Computed values

## the reaction HCO* → CO* + H* on Al/Sc-terminated Al3Sc(111)
harmonic transition-state theory on RPBE//rev-vdW-DF2 results
log10 of the rate constant of the forward reaction in s⁻¹ at 200 °C: 8.8
log10 of the rate constant of the forward reaction in s⁻¹ at 300 °C: 9.8
log10 of the rate constant of the forward reaction in s⁻¹ at 400 °C: 10.5
log10 of the site-normalized backward rate constant in s⁻¹ at unit coverages, 300 °C: 6.7

## missing oxygen atom in amorphous In-Zn oxide with an In-to-Zn atomic ratio of 2:1, independent structural model 3 with 168 atoms
r²SCAN + transition-state theory results
remark: a learned potential made the glass; not checked against measurements; corrected for the glass's own relaxation; a lower path may be missing
activation energy of the defect diffusion coefficient, charge +2, 100–400 °C: 1.12 eV
Arrhenius pre-exponential of the diffusivity as log10(D0 in cm²/s), q = +2, T = 100–400 °C: -0.7

## bare C54 TiSi2(001) surface, tetrakis(dimethylamido)hafnium adsorbed on a full inhibitor layer of butylphosphonic acid (bound by BuPO3H2 → PC4H10O3* + H*; 3.8 per nm²), less one molecule per cell,, lateral cell area: 1.57 nm²
transition-state theory on r²SCAN+rVV10 results
remark: not checked against measurements; the slab has a lower form; with estimated vibrations
activation energy for molecular desorption from the Arrhenius equation at 250 °C: 0.69 eV
log10 of the pre-exponential factor for molecular desorption in s⁻¹ at 250 °C: 19.1
log10(k_des/s⁻¹) for molecular desorption at 150 °C: 10.9
log10(k_des/s⁻¹) for molecular desorption at 250 °C: 12.5

## C diffusion along the coincidence interface of Rh(111) with β-Si3N4(0001), 25:3 lattice match, 30° rotation, strains of 2% and 2% in Si3N4
PBEsol results
remark: the same calculation in r2SCAN missed its lab check; an idealized interface
ΔE_sub of C relative to the most stable C state there: 0.47 eV
excess energy of C on an interstitial site over the most favorable C configuration there: 0.00 eV

## clean TiN(100), (benzene)(1,3-cyclohexadiene)ruthenium adsorbed on a full inhibitor layer of acetic acid (bound by AcOH → C2H3O2* + ½ H2; 5.6 per nm²), less one molecule per cell,, lateral cell area: 1.78 nm²
transition-state theory on optB88-vdW//r²SCAN+rVV10 results
remark: not checked against measurements; its electronic state is in doubt; with estimated vibrations
activation energy for molecular desorption from the Arrhenius equation at 250 °C: 1.12 eV
log10(k_des/s⁻¹) for molecular desorption at 150 °C: 4.5
log10(k_des/s⁻¹) for molecular desorption at 250 °C: 7.1
log10(k_des/s⁻¹) for molecular desorption at 350 °C: 8.8

## perovskite-type SrTiO3/BaTiO3 superlattice with (110) interfaces, layers alternately 2 and 2 cation planes thick, stress-free, Pc space group
PBEsol results
remark: not checked against measurements
lowest optical phonon frequency ω(Γ) for the 40-atom cell with no LO-TO correction: 81 cm-1
frequency of the hardest optical Γ mode in the 40-atom cell with no LO-TO correction: 806 cm-1

## NiCl2(10-14) + 1 NiCl2 unit, reaction Ni* + 2 Cl* + NH3(g) → NiCl2(NH3)(g) at the added Ni atom (originally bonded to 4 Cl), lateral cell area of 1.44 nm²
r²SCAN+rVV10 results
remark: not checked against measurements
overall reaction energy, normalized per atom removed: 0.16 eV

## anatase TiO2 (I41/amd), F in an interstitial position
r²SCAN with HSE06 band edges results
remark: a lower state may be missing
lower limit of the stable charge states: -1 e